Q: What does LAK give for NbTiAlC [No. 156] (remark: doubtful: it includes the strain energy of another functional's geometry)?
A: The energy difference ΔE with respect to the P3̄m1 ordered configuration is -11.10 meV atom⁻¹.